Calculated properties

compound, space group, system, functional, remark, result
amorphous In-Ga-Zn oxide (In:Ga:Zn = 1:3:2), -, "O atom (bonded to 1 In and 3 Zn; 2.70 Å from the defect) at an O vacancy (charge 0; the missing O was bonded to 1 Ga and 3 Zn; nearest metals Zn at 1.4 Å, Ga at 1.6 Å, Zn at 2.0 Å, Zn at 2.0 Å and Ga at 3.1 Å)", LAK on r2SCAN geometries, "such values missed their lab check; a learned potential made the glass; the sign means little, as η is near 1", ¹⁷O quadrupole coupling C_Q (eQV_zz/h) -2.18 MHz
adsorbed AlH₂(CH₂CHCH₂) on Al/Rh-terminated RhAl(110), -, -, RPBE//rev-vdW-DF2, the same calculation in rev-vdW-DF2 missed its lab check on binding energies, "G_ads (harmonic), 10 Pa, 200 °C -1.20 eV; G_ads (harmonic), 10 Pa, 300 °C -0.95 eV; G_ads (harmonic), 10 Pa, 400 °C -0.71 eV"
(101)-oriented alpha-cristobalite SiO₂ with 4.9 Q3 Si-OH surface sites per nm², -, "band of the rock of CH3 bonded to C (mixed with the C-C stretch of CH2 bonded to C and Si; skeletal bend at Si bonded to C, two Cl and O; the lower in wavenumber of 2 such; one mode per cell) at the reacting site after the step O-H* + Si(nPr)Cl3 → O-Si(nPr)Cl2* + HCl, 1.6 nm² supercell", r2SCAN+rVV10, not checked against measurements; the product may have lower forms, surface-normal component of the infrared intensity per cell 0.0 km/mol
Al₄Ca, "I4/mmm, No. 139", "off-center substitutional Ca at the Al site, aluminum site at Wyckoff position 4e", r2SCAN + dilute-defect thermodynamics, not checked against measurements; may depend on the cell's size, low-temperature effective formation energy at exact stoichiometry 3.45 eV
4H-SiC, -, "Co incorporated on the Si sublattice (CoSi), 4H polytype, Si(h) site, q = +1, no phonon-carrier scattering, defect concentration 1×10²⁰ cm⁻³", PBEsol (partly with r2SCAN force constants) + T-matrix and Boltzmann transport, "the same calculation in r2SCAN missed its lab check on dopants that give free carriers; the defect's scattering is probably a little low; from a small supercell, whose images affect the defect strongly", phonon thermal conductivity normal to the c-axis at 300 K 229 W/(m·K); κL ∥ c at 300 K 207 W/(m·K)
gas-phase dissociative electron attachment e⁻ + AlH2(vinyl) → AlH(vinyl) + H⁻, -, -, CCSD(T)//ωB97X-D3(BJ), not checked against measurements, thermochemical threshold Eth(0 K) 2.91 eV
CH₃CCH(ads) → CH₃CC(ads) + H(ads) on Si-terminated tetragonal MoSi₂(112), -, -, rev-vdW-DF2, this method missed its lab check, "ETS − EIS, with the adsorbed reactant as initial state 0.95 eV; energy of the activated complex relative to the reactant in the gas phase -1.21 eV"
BaMg₄Si₃, "P4/mmm, No. 123", r2SCAN lattice parameters and atomic positions, PBEsol + Boltzmann transport with a constant mean free path, the same calculation in r2SCAN missed its lab check, ordinary Hall coefficient R0 at 295 K in a weak field parallel to a (negative for electron-like carriers) 36.2 ×10⁻¹⁰ m³/C; weak-field ordinary Hall constant at 295 K for a c-axis field (positive if hole-like) 6.33 ×10⁻¹⁰ m³/C; direction-averaged ordinary low-field Hall coefficient RH at 295 K (negative for electrons) 26.2 ×10⁻¹⁰ m³/C
GaAs(111)B-2×2 free of foreign adsorbates, -, "reaction H2(g) → H* + H* (dissociative adsorption) at two atoms of one trimer (bare As and bare As), surface cell area 1.66 nm²", transition-state theory on rev-vdW-DF2//r2SCAN+rVV10, r2SCAN+rVV10 missed its lab check on barriers, "log10 r (r in s⁻¹ per free site), from the gas phase at 1 Torr and 400 °C -9.9; log10 r (r in s⁻¹ per free site), from the gas phase at 1 Torr and 550 °C -7.2; log10 r (r in s⁻¹ per free site), from the gas phase at 1 Torr and 700 °C -5.4"
amorphous HfO₂ with 6.7×10¹⁴ OH/cm², -, "reaction O-H* + HfCp(NMe2)3 → O-Hf(NMe2)3* + CpH (HfCp(NMe2)3 = (cyclopentadienyl)tris(dimethylamido)hafnium), 1.19 nm² surface unit cell", optB88-vdW//r2SCAN+rVV10, r2SCAN+rVV10 missed its lab check on barriers; a higher saddle may lie on the way; crowded by its periodic images; includes a rearrangement of the surface; one patch of a glass that a learned potential made; other bonds change too, activation energy Ea referenced to the adsorbed state 0.99 eV
Si-doped wurtzite ZnO with Si on 4.17% of cation sites and charge-compensating vacancies on 4.17% of cation sites, -, "fully relaxed, single Zn₄₄Si₂O₄₈ SQS", r2SCAN+rVV10, not checked against measurements, static relative permittivity εr normal to c at constant strain 8.79; ε∥(0) for E ∥ c at fixed strain 9.86
rutile TiO₂, "P4₂/mnm, No. 136", "Mg incorporated on the Ti sublattice (MgTi), charge -1, spin 1/2, about Cs symmetry, nucleus: O with 1 Mg at 2.08 Å and 2 Ti at 2.08 to 2.10 Å, with the most spin", r2SCAN on HSE06 geometries, this charge is never the stable one, ¹⁷O quadrupole coupling constant -13.4 MHz; net spin within the atom's Voronoi cell 0.812 electrons
gaseous TaHCl3, -, name: trichlorohydridotantalum, binary-encounter-Bethe (BEB) theory on Hartree-Fock orbitals with an ωB97M-V threshold, not checked against measurements; Hartree-Fock's electronic state may differ from DFT's, total electron-impact ionization cross section at 8 eV 0.0154 Å²; total electron-impact ionization cross section at 10 eV 0.222 Å²; total electron-impact ionization cross section at 12 eV 0.414 Å²; total electron-impact ionization cross section at 15 eV 1.46 Å²; total electron-impact ionization cross section at 20 eV 4.98 Å²; total electron-impact ionization cross section at 30 eV 9.40 Å²
gas-phase reaction SiMe3(NH2) → SiMe3 + NH2, -, -, a collision-limit estimate on r2SCAN-D4//PBE0-D3(BJ), not checked against measurements, "maximum possible log10 k∞ at 200 °C, k∞ in s⁻¹ -28.8; maximum possible log10 k∞ at 300 °C, k∞ in s⁻¹ -20.6; maximum possible log10 k∞ at 400 °C, k∞ in s⁻¹ -14.9"
non-crystalline In-Ga oxide of metal composition In:Ga = 1:1, -, hydroxyl's O at interstitial H (charge -1; with two electrons trapped on metals), HSE06 on r2SCAN geometries, such values missed their lab check; a learned potential made the glass; some sites may ionize in a larger cell; some sites aren't minima in HSE06; most sites include a lasting rearrangement of the glass; most sites are probably less stable than at charge +1, "unsigned ¹⁷O QCC (C_Q), avg. of the 3 O(1 In, 1 Ga) sites 6.32 MHz; unsigned ¹⁷O QCC (C_Q), avg. of the 3 O(1 In, 2 Ga) sites 4.68 MHz"
"aqueous cleavage of the Ge-Si bond of GeH-Si at a corner of a ten-atom cage cut from silicon and capped with H, as on a (111) face, with Si elsewhere (a cluster model of SiGe) by water", -, "3 additional explicit water molecules, pure water, direct pathway without an adduct", LC-ωPBE-D3(BJ)/SMD//B3LYP-D4, this method missed its lab check; ωB97M-V's barriers for Ge and SiGe are far above those from measured etch rates, ΔG‡ at 25 °C (maximum rise in G from the reactants or any prior minimum) 212.9 kJ/mol; log10 of the reaction rate per bond in 1/s from the Eyring equation for pure water at 25 °C -24.5
FeB-type TiSi, Pnma, "r2SCAN structure, axes b < c < a", PBEsol, -, average Fermi velocity 3.68 ×10⁵ m/s
LaRu₄B₄, "P4₂/n, No. 86", r2SCAN lattice parameters and atomic positions, HSE06 + Boltzmann transport with a constant mean free path, the same calculation in r2SCAN missed its lab check, ordinary Hall coefficient R0 at 295 K in a weak field parallel to a (negative for electron-like carriers) 7.02 ×10⁻¹⁰ m³/C; weak-field ordinary Hall constant at 295 K for a c-axis field (positive if hole-like) 5.72 ×10⁻¹⁰ m³/C; direction-averaged ordinary low-field Hall coefficient RH at 295 K (negative for electrons) 6.59 ×10⁻¹⁰ m³/C
gaseous Si(SiH3)Cl⁻, -, "doublet, anion of: chloro(silyl)silicon", ωB97X-D3(BJ), -, Hirshfeld (stockholder) charge of the central Si -0.34 e; silyl Hirshfeld charge -0.34 e; q_Hirshfeld(Cl) -0.33 e; Hirshfeld spin population on the central Si atom 0.77; sum of Hirshfeld atomic spin populations over the silyl ligand 0.16; Cl Hirshfeld spin population 0.07
"TiCl4 adsorbed on GaN(0001), with H on three in four of the top Ga atoms", -, molecularly adsorbed at 0.95 per nm², rev-vdW-DF2//r2SCAN+rVV10, not checked against measurements; the slab has an unscreened polarization field; a bond of the surface opens, ΔE_ads (negative means binding) -1.57 eV
gaseous SBr, -, name: sulfur monobromide, ωB97X-D3(BJ), -, zero-point vibrational energy 0.030 eV; vibrational constant ωe 485 1/cm
Ta, "Im3̄m, No. 229", "uniaxial deformation normal to the (110) planes, Poisson effect suppressed", PBEsol, not checked against measurements; in r2SCAN an instability sets in before the peak, "theoretical strength in uniaxial strain, taken at the first true-stress peak 36.7 GPa; ε_eng at peak tensile stress 33 %"
pristine W(110), -, "SiH3(NSi2H6) adsorbed on a full inhibitor layer of (dimethylamino)trimethylsilane (bound by SiMe3(NMe2) → SiC5H14N* + ½ H2; 2.0 per nm²), 1.48 nm² surface unit cell", transition-state theory on optB88-vdW//r2SCAN+rVV10, "not checked against measurements; the inhibitors move aside, over an unknown barrier; with estimated vibrations", Arrhenius activation energy for molecular desorption (250 °C) 2.37 eV; log10 of the molecular desorption rate constant in s⁻¹ at 150 °C -6.7; log10 of the molecular desorption rate constant in s⁻¹ at 250 °C -1.3; log10 of the molecular desorption rate constant in s⁻¹ at 350 °C 2.4
non-crystalline InGaZnO₄ formed by cooling at 3 kelvin per picosecond, -, "O atom (bonded to 2 In and 1 Ga at 1.81 to 2.12 Å), undefected host, quenched structure no. 1", LAK on r2SCAN geometries, such values missed their lab check; a learned potential made the glass, ¹⁷O quadrupole coupling C_Q (eQV_zz/h) 4.52 MHz